According to HSE, Cu3Au-type MnPd$_{3}$ has a magnetic moment per atom of 1.30 μ_B/atom.